First-principles data

## Np3AmO8 (R-3m)
r2SCAN meta-GGA results
V/N: 13.2 Å³/atom

## titanium niobium telluride (Ti₂NbTe) (P4/mmm)
r2SCAN meta-GGA results
V/N: 18.3 Å³/atom